Calculated properties

ωB97M-V//r2SCAN+rVV10 run on methylated a-SiO2 slab modeling SiOCH, bearing 2.8 Si-CH3 groups and 1.4 OH groups per nm², isopropoxodimethylaluminium adsorbed, in-plane cell area 1.45 nm² (remark: not checked against measurements; one patch of a glass that a learned potential made; the slab may have a lower form) finished: ΔE_ads for the molecularly adsorbed state (negative = stable) = -1.58 eV
rev-vdW-DF2//r2SCAN+rVV10 run on bare Mo(110), tetrakis(dimethylamido)hafnium adsorbed on a full inhibitor layer of bis(dimethylamino)dimethylsilane (bound by SiMe2(NMe2)2 → SiC6H17N2* + ½ H2; 2.0 per nm²), 1.54 nm² cell (remark: not checked against measurements) finished: ΔE_ads for the molecularly adsorbed state (negative = stable) = -0.56 eV